Computed values

[DFT (r2SCAN)] diffusion of the interstitial C along the coincidence interface of tetragonal MoSi2(110) with N-terminated wurtzite AlN(000-1), 4:9 heterointerface supercell, azimuthal angle 0.1°, misfit strain of -2.8% and -3.1% accommodated in AlN (remark: this method missed its lab check; an idealized interface): defect segregation energy with respect to bulk MoSi₂ (negative = bound) = -3.57 eV
[DFT (r2SCAN)] diffusion of the Si vacancy along the coincidence interface of tetragonal MoSi2(110) with Ti-terminated TiN(111), 4:9 heterointerface supercell, azimuthal angle 0.1°, misfit strain of 0.9% and 0.6% accommodated in TiN (remark: this method missed its lab check; an idealized interface): defect segregation energy with respect to bulk MoSi₂ (negative = bound) = -1.02 eV